Simulation summary

tetragonal GdLaO6V2 in P4/mmm; r²SCAN (remark: not the ground state); volume 11.6 Å³ per atom